LAK on r2SCAN geometries gives wurtzite CdSe, space group P6₃mc (No. 186), doped with In at 2.78% of the Cd sites (4.9×10^20 cm^-3) (ordered doping with neutral centers, lattice parameters constrained to undoped r2SCAN+rVV10 values, excluding spin-orbit coupling) (remark: the same calculation in HSE06 missed its lab check) a Fermi energy referenced to the VBM of 2.368 eV, an upward shift of the absorption onset energy of 1.043 eV, an optical effective mass of the conduction electrons of 0.359 m0 and a ħω_p of 1.37 eV. HISS predicts that an N dangling bond (backed by two Si) with added F near the interface of Si3N4 on the polar faces of Al0.25Ga0.75N (1.8 Å into the amorphous Si3N4 from interface 2, the N face, (000-1), of Al0.25Ga0.75N against Si3N4) (remark: one site in one model; a metastable level in HSE06; a lower structure may be missing; a nearby site is lower; a lower state of another sort isn't counted; the carrier is trapped on other atoms nearby; the same calculation in HSE06 missed its lab check) has a trap energy E$_T$ − E$_V$ for the +1/0 transition, with respect to the Al$_{0.25}$Ga$_{0.75}$N valence band of 1.68 eV. r2SCAN predicts that the 13 non-hydroxyl O atoms (those within 4 Å of the defect) at interstitial H (charge +1; as a hydroxyl; nearest metals Zn at 2.4 Å, Zn at 2.5 Å, Zn at 2.5 Å, Ga at 3.0 Å and Zn at 3.0 Å) in amorphous Ga-Zn-O with Ga:Zn = 1:1 (remark: not checked against measurements; a learned potential made the glass; without the cell's charged background, about 0.2 eV higher per unit of positive charge) has an average initial-state O 1s core-level binding energy shift relative to the same atoms in the defect-free structure of 0.15 eV. DD-PBE0 on HSE06 geometries gives the arsenic–vacancy pair in Ge (at the measured lattice, charge 0, spin 1/2, about Cs symmetry, nucleus: As with 3 Ge at 2.48 Å, part of the defect, 3.62 Å from the atom with the most spin) (remark: probably depends on the cell's size; sensitive to the k-mesh) a quadrupole coupling constant e²qQ/h of ⁷⁵As of -63.7 MHz and a Voronoi spin population of the atom of 0.005 electrons. r2SCAN on HSE06 geometries predicts that ruthenium substituting for titanium in antiferrodistortive SrTiO$_3$ (charge +1, spin 3/2, about C1 symmetry, nucleus: O with 1 Ru at 1.95 Å, 1 Ti at 1.98 Å and 2 Sr at 2.68 to 2.69 Å, 1.95 Å from the atom with the most spin) (remark: some of the distortion may be the host's own; in a test radical the isotropic part was over 25% off the all-electron value) has a ¹⁷O A$_{iso}$ of -4.33 MHz and an anisotropic part b of the ¹⁷O hyperfine interaction (A∥ = a$_{iso}$ + 2b) of 3.20 MHz. ωB97M-V/C-PCM//B3LYP-D4 predicts that aqueous H2O attack on the Si-O bond of the Si(CH$_2$Cl)(CH$_3$)$_2$-OSiH$_3$ cluster (silylated oxide or low-k film model) (microsolvated by 3 additional waters, in pure water, associative channel) (remark: this method missed its lab check) has a Gibbs free energy barrier at 25 °C (largest rise from the reactants or any preceding minimum) of 142.0 kJ/mol and a log10 k (Eyring, per bond, k in s⁻¹, 25 °C, pure water) of -12.1. LAK on r2SCAN geometries gives an O atom (bonded to 2 In, 1 Ga and 1 Zn at 1.94 to 2.18 Å) in a-InGaZnO (In:Ga:Zn = 2:1:2) (defect-free quenched configuration #6) (remark: such values missed their lab check; a learned potential made the glass) a C_Q (e²qQ/h) of ¹⁷O of -1.88 MHz. RPBE//rev-vdW-DF2 predicts that the reaction Ru(Me-amd)2(CO)2* → Ru(Me-amd)2(CO)* + CO* on Ru(0001) precovered with 5.7 CO per nm² (1.59 nm² cell, Me-amd: N,N'-dimethylacetamidinate) (remark: the clean surface was searched harder than the layer) has an E$_{TS}$(covered) − E$_{TS}$(clean), both relative to the gas phase of 2.07 eV.